Ti-site-substituted SrTiO<sub>3</sub> in the perovskite structure (1 Hf per 4 f.u.), (001) epitaxial film at a biaxial misfit strain of 0%, P1 phase by r2SCAN+rVV10 (remark: not checked against measurements; for one orientation of the dopants) => ⟨Sr–X⟩ bond length 2.742 Å, d<sub>min</sub> of Sr bonds 2.553 Å, effective coordination number of Sr 10.7, max. Sr displacement from ideal site 0.11 Å, ⟨Hf–X⟩ bond length 2.057 Å, d<sub>min</sub> of Hf bonds 2.044 Å